Calculated properties

Calculations on KNaNb2O6 (P4/mmm) with AM05 (remark: doubtful: it includes the strain energy of another functional's geometry) yield an E_mix (ref. KNbO3 and NaNbO3, both Pm-3m) of 1.238 meV atom⁻¹.